Computed values

Ba3RuN3 (P63/m, No. 176), (0001) surface, 8.2 Å thick film by r2SCAN+SOC => work function 2.43 eV